Calculations on a Zn atom (bonded to 4 O; to 5 O without the defect; 2.56 Å from the defect) at an O vacancy holding two H (charge 0; as two H on metals; the missing O was bonded to 4 Zn; nearest metals Zn at 1.7 Å, Zn at 2.0 Å, Zn at 2.1 Å, Zn at 2.6 Å and In at 3.1 Å) in In-Zn-O in the amorphous phase (In:Zn at. ratio 1:5) with HSE06 on r2SCAN geometries (remark: such values missed their lab check; a learned potential made the glass) yield a ⁶⁷Zn NQCC (C_Q) of -26.6 MHz.

With HSE06 on r2SCAN geometries, we obtain for a Zn atom (bonded to 4 O at 1.91 to 2.00 Å) in In-Zn-O in the amorphous phase (In:Zn at. ratio 1:3) (no defects, quench #7) (remark: such values missed their lab check; a learned potential made the glass) a ⁶⁷Zn NQCC (C_Q) of -16.0 MHz.

Calculations on a Zn atom (bonded to 4 O; 3.47 Å from the defect) at an O vacancy holding one H (charge -1; as H on metal; the missing O was bonded to 1 Ga and 3 Zn; nearest metals Zn at 1.5 Å, Ga at 1.7 Å, Zn at 2.0 Å, Zn at 2.3 Å and Ga at 3.4 Å) in amorphous In-Ga-Zn-O (In:Ga:Zn = 1:3:6) with LAK on r2SCAN geometries (remark: such values missed their lab check; a learned potential made the glass; metals trap two of the electrons, and in HSE06 such forms are almost never as stable as charge +1) yield a ⁶⁷Zn NQCC (C_Q) of 16.2 MHz.

Calculations on a Zn atom (bonded to 4 O at 1.96 to 2.08 Å) in In-Zn-O in the amorphous phase (In:Zn at. ratio 1:2) (no defects, quench #6) with r2SCAN (remark: such values missed their lab check; a learned potential made the glass) yield a ⁶⁷Zn NQCC (C_Q) of -18.7 MHz and a quadrupolar asymmetry parameter η_Q of 0.27.

Calculations on a Zn atom (bonded to 4 O at 1.84 to 2.46 Å) in Ga-Zn-O in the amorphous phase (Ga:Zn at. ratio 1:5) (no defects, quench #4) with r2SCAN (remark: such values missed their lab check; a learned potential made the glass) yield a ⁶⁷Zn NQCC (C_Q) of 47.1 MHz and a quadrupolar asymmetry parameter η_Q of 0.47.

Calculations on a Zn atom (bonded to 3 O and 1 H; to 4 O without the defect; 1.77 Å from the defect) at an O vacancy holding one H (charge +1; as H on metal; the missing O was bonded to 1 In, 1 Ga and 1 Zn; nearest metals Ga at 1.9 Å, Zn at 2.2 Å, Zn at 2.7 Å, In at 3.0 Å and Ga at 3.7 Å) in amorphous In-Ga-Zn-O (In:Ga:Zn = 2:1:2) with r2SCAN (remark: such values missed their lab check; a learned potential made the glass; the sign means little, as η is near 1) yield a ⁶⁷Zn NQCC (C_Q) of 21.9 MHz and a quadrupolar asymmetry parameter η_Q of 0.94.

Calculations on a Zn atom (bonded to 4 O at 1.98 to 2.05 Å) in amorphous In-Ga-Zn-O (In:Ga:Zn = 5:1:3) (no defects, quench #5) with r2SCAN (remark: such values missed their lab check; a learned potential made the glass; the sign means little, as η is near 1) yield a ⁶⁷Zn NQCC (C_Q) of 16.0 MHz and a quadrupolar asymmetry parameter η_Q of 0.92.

With HSE06 on r2SCAN geometries, we obtain for a Zn atom (neighbours O at 1.93, 2.18 and 2.36 Å; H at 1.53 Å; nearest metal Zn at 2.83 Å; 1.53 Å from the defect) at an O vacancy holding two H (charge 0; as two H on metals; the missing O was bonded to 1 Ga and 3 Zn; nearest metals Ga at 1.8 Å, Zn at 2.1 Å, Zn at 2.2 Å, Zn at 3.1 Å and Zn at 3.2 Å) in Ga-Zn-O in the amorphous phase (Ga:Zn at. ratio 1:2) (remark: such values missed their lab check; a learned potential made the glass; includes a lasting rearrangement of the glass) a ⁶⁷Zn NQCC (C_Q) of -54.7 MHz and a quadrupolar asymmetry parameter η_Q of 0.75.

With r2SCAN, we obtain for a Zn atom (bonded to 4 O; 3.63 Å from the defect) at an O vacancy (charge 0; the missing O was bonded to 1 Ga and 3 Zn; nearest metals Zn at 1.6 Å, Ga at 1.6 Å, Zn at 1.8 Å, Ga at 3.0 Å and Zn at 3.0 Å) in Ga-Zn-O in the amorphous phase (Ga:Zn at. ratio 1:1) (remark: such values missed their lab check; a learned potential made the glass) a ⁶⁷Zn NQCC (C_Q) of 15.0 MHz and a quadrupolar asymmetry parameter η_Q of 0.82.

Calculations on a Zn atom (bonded to 4 O; 3.56 Å from the defect) at an O vacancy holding two H (charge 0; as two H on metals; the missing O was bonded to 2 In and 1 Zn; nearest metals Zn at 1.9 Å, In at 2.2 Å, In at 2.4 Å, Zn at 3.2 Å and In at 3.4 Å) in In-Zn-O in the amorphous phase (In:Zn at. ratio 5:1) with r2SCAN (remark: such values missed their lab check; a learned potential made the glass; the structure isn't a minimum in HSE06) yield a ⁶⁷Zn NQCC (C_Q) of -15.1 MHz and a quadrupolar asymmetry parameter η_Q of 0.11.

Calculations on a Zn atom (with a share of the trapped electrons; neighbours O at 1.98, 2.02 and 2.10 Å; nearest metal In at 2.72 Å; 4.08 Å from the defect) at interstitial H (charge -1; as a hydroxyl; nearest metals Zn at 2.5 Å, Zn at 2.6 Å, Zn at 2.7 Å, In at 2.9 Å and Zn at 3.2 Å) in amorphous In-Zn oxide (In:Zn = 1:1) with HSE06 on r2SCAN geometries (remark: such values missed their lab check; a learned potential made the glass; it may ionize in a larger cell; metals trap two of the electrons, and in HSE06 such forms are almost never as stable as charge +1) yield a ⁶⁷Zn NQCC (C_Q) of 16.4 MHz and a quadrupolar asymmetry parameter η_Q of 0.24.

Calculations on a Zn atom (bonded to 4 O; to 5 O without the defect; 3.41 Å from the defect) at an O vacancy (charge +2; the missing O was bonded to 2 Ga and 1 Zn; nearest metals Ga at 1.4 Å, Zn at 2.2 Å, Ga at 2.5 Å, Zn at 2.7 Å and Zn at 2.8 Å) in amorphous In-Ga-Zn-O (In:Ga:Zn = 2:1:3) with r2SCAN (remark: such values missed their lab check; a learned potential made the glass; includes a lasting rearrangement of the glass) yield a ⁶⁷Zn NQCC (C_Q) of 28.2 MHz and a quadrupolar asymmetry parameter η_Q of 0.23.

Calculations on a Zn atom (bonded to 4 O; 3.52 Å from the defect) at an O vacancy holding two H (charge +2; as one H on metal and a hydroxyl; the missing O was bonded to 1 In, 1 Ga and 2 Zn; nearest metals Zn at 2.0 Å, Zn at 2.0 Å, In at 2.2 Å, Ga at 2.4 Å and Zn at 3.4 Å) in amorphous In-Ga-Zn oxide (In:Ga:Zn = 1:1:2) with HSE06 on r2SCAN geometries (remark: such values missed their lab check; a learned potential made the glass) yield a ⁶⁷Zn NQCC (C_Q) of 18.6 MHz.

Calculations on a Zn atom (bonded to 4 O at 1.89 to 2.14 Å) in amorphous In-Ga-Zn-O (In:Ga:Zn = 5:1:6) (no defects, quench #6) with HSE06 on r2SCAN geometries (remark: such values missed their lab check; a learned potential made the glass) yield a ⁶⁷Zn NQCC (C_Q) of -28.1 MHz.

Calculations on a Zn atom (bonded to 4 O and 1 H; to 4 O without the defect; 2.05 Å from the defect) at an O vacancy holding one H (charge -1; as H on metal; the missing O was bonded to 1 In and 3 Zn; nearest metals Zn at 1.7 Å, Zn at 1.9 Å, In at 2.0 Å, Zn at 2.1 Å and Zn at 3.3 Å) in amorphous In-Ga-Zn-O (In:Ga:Zn = 3:1:2) with r2SCAN (remark: such values missed their lab check; a learned potential made the glass; it may ionize in a larger cell; metals trap two of the electrons, and in HSE06 such forms are almost never as stable as charge +1) yield a ⁶⁷Zn NQCC (C_Q) of 21.1 MHz and a quadrupolar asymmetry parameter η_Q of 0.82.

With HSE06 on r2SCAN geometries, we obtain for a Zn atom (bonded to 4 O; 3.88 Å from the defect) at interstitial H (charge +1; as a hydroxyl; nearest metals Zn at 2.2 Å, Zn at 2.6 Å, Ga at 2.7 Å, Ga at 2.8 Å and In at 2.9 Å) in amorphous In-Ga-Zn-O (In:Ga:Zn = 1:2:1) (remark: such values missed their lab check; a learned potential made the glass) a ⁶⁷Zn NQCC (C_Q) of 17.7 MHz.